LDA predicts that cubic MgTi2O4 has a mean density of states in a window of roughly ±0.4 eV centred on E_F of 0.582 states/eV per atom.